Simulation summary

When SrTi2C2 (I4/mmm, no. 139) is calculated with r²SCAN (remark: without LO-TO splitting), the top optical phonon is 560 cm⁻¹.
We ran HSE06 on CaSn2S3 (P-3m1, no. 164) (keeping the CaSn2Se3 lattice) and found that its mean distance to the nearest neighbour is 2.996 Å and its mean distance from the S site to its 6 nearest neighbours is 3.012 Å.